DFT (r2SCAN) gives BaTa2V2O11 in R-3m, no. 166 a valence-band hole effective mass within the ab plane of 1.6 m_e.

DFT (r2SCAN) predicts that Na3LiBe2H8 in P-3m1, no. 164 has a valence-band hole effective mass within the ab plane of 2.2 m_e and a m_h* along c of 2.0 m_e.

r2SCAN+rVV10 gives Rb2NaGaSb2 in Ibam a hole mass along the a-axis of 0.40 m_e, a m_h* along c of 1.6 m_e and a m_h* along b of 14 m_e.

r2SCAN+rVV10 gives KGa2UCl8 in P2/m, no. 10 a hole mass along the a-axis of 2.9 m_e and a m_h* along b of 3.3 m_e.

r2SCAN+rVV10 gives C30H26Cu3N4O10 in P-1 a hole effective mass at 4° from [111] of 3.0 m_e, a hole effective mass at 13° from [11−1] of 15 m_e and a hole effective mass at 5° from [1−10] of 40 m_e.

DFT (r2SCAN) predicts that RaSrO2 in R-3m, no. 166 has a valence-band hole effective mass within the ab plane of 2.1 m_e and a m_h* along c of 2.6 m_e.

r2SCAN+rVV10 predicts that C6H12PN3S in R3m has a valence-band hole effective mass within the ab plane of 3.7 m_e and a m_h* along c of 2.2 m_e.

r2SCAN+rVV10 gives C13H20O3 in P-1, no. 2 a hole effective mass at 13° from [10−1] of 3.2 m_e, an effective mass of holes at 13° to the ac-plane normal of 9.6 m_e and an effective mass of holes at 27° to the bc-plane normal of 24 m_e.